Calculated properties

Calculations on Cr on the W site (Cr_W) in Al5W (space group P6_322) (substitution level 1/6) with AM05 yield an average DOS within approximately ±0.4 eV of the Fermi level of 0.206 states/eV per atom. Calculations on Al substituting for Cr in rock-salt CrN (space group Fm-3m) (12.5% Al) with DFT-HSE06 (remark: not the ground state) yield an average DOS within approximately ±0.4 eV of the Fermi level of 0.017 states/eV per atom, a net spin magnetisation per cell of 21 Bohr magnetons and a largest on-site spin moment of 2.702 Bohr magnetons. Calculations on Co on the Ni site (Co_Ni) in epsilon-FeSi-type nickel monosilicide (doped with 12.5% cobalt) with MVS yield an average DOS within approximately ±0.4 eV of the Fermi level of 0.294 states/eV per atom. Calculations on La on the Y site (La_Y) in Ge2NiYZn (space group I-4m2) (substitution level 1/5) with BEEF-vdW yield an average DOS within approximately ±0.4 eV of the Fermi level of 0.272 states/eV per atom. Calculations on a neutral Pt-on-Al antisite in Pt6PdAl (space group P4/mmm) (32-atom cell) with MS-B86bl yield an average DOS within approximately ±0.4 eV of the Fermi level of 0.994 states/eV per atom. Calculations on a neutral Al-site vacancy (V_Al) (site 1 of 4) in Al4RuTaTi2 (space group Pmm2) (32-atom supercell) with HSE03 yield an average DOS within approximately ±0.4 eV of the Fermi level of 0.546 states/eV per atom. Calculations on a neutral Cu-on-Ni antisite (Cu_Ni) (site 3 of 3) in Au2CuNi3Sn2 (space group Pm) (32-atom supercell) with DFT-r2SCAN yield an average DOS within approximately ±0.4 eV of the Fermi level of 0.509 states/eV per atom. Calculations on MgYHgIn (space group Imm2) with DFT-r2SCAN yield an average DOS within approximately ±0.4 eV of the Fermi level of 0.305 states/eV per atom. With DFT-r2SCAN, we obtain for CaYRhGa (space group Amm2) an average DOS within approximately ±0.4 eV of the Fermi level of 0.658 states/eV per atom. Calculations on Ca2Pt2In3Sn (space group Cm) with DFT-PBEsol yield an average DOS within approximately ±0.4 eV of the Fermi level of 0.371 states/eV per atom. With r²SCAN+SOC, we obtain for Bi on the Sb site (Bi_Sb) (4-fold site) in AuLa2Pd4Sb3 (space group C222) (substitution level 1/9) an average DOS within approximately ±0.4 eV of the Fermi level of 0.433 states/eV per atom. Calculations on Mn5Si3-type Si3Y5 with r²SCAN+SOC yield an average DOS within approximately ±0.4 eV of the Fermi level of 0.559 states/eV per atom.